Computed values

According to r²SCAN on r²SCAN+rVV10 geometries, a Cl atom (in Cl4Mo; bonded to Mo; one of 2 alike) of the adsorbed product of the step O-H* + MoCl5 → O-MoCl4* + HCl on OH-terminated α-cristobalite SiO2(101) bearing 4.9 single Si–OH groups per square nanometer (coverage 0.61 per nm²) (remark: the product may have lower forms) has a net Bader charge of the chlorine atom in the ground state of -0.41 e, a final-state partial charge on Cl from Bader analysis, including the charge of the core hole of 0.14 e and an increase in the adsorbate's Bader electron population with the core hole (an overestimate of the charge transfer) of 0.19.